Simulation summary

formula	symmetry	method	DOS within ~0.2 eV of EF [states/eV per atom]	Voigt–Reuss–Hill shear modulus [GPa]	Young's modulus (Voigt–Reuss–Hill average) [GPa]	elastic stiffness c11 [GPa]	elastic stiffness c12 [GPa]	elastic stiffness c13 [GPa]
Sc2PtGa3	P3m1	hybrid DFT (HSE06)	0.417	47.38	122.4	184.0	98.85	69.90